Calculations on full-Heusler MnRh2Sb (space group Fm-3m, no. 225) with PBEsol yield an atomic volume of 15 A^3/atom.

With HSE06, we obtain for tetragonal scandium zirconium nitride ScZrN2 (space group P4/mmm, no. 123) an atomic volume of 12 A^3/atom.

With HSE06+D3(BJ), we obtain for monoclinic MgBiSbF8 (space group Cm, no. 8) an atomic volume of 14 A^3/atom.

With PET-OMAD-S+D3(BJ) (machine-learned potential), we obtain for SiCl3 (space group R-3) (at 6 GPa) an atomic volume of 21 A^3/atom.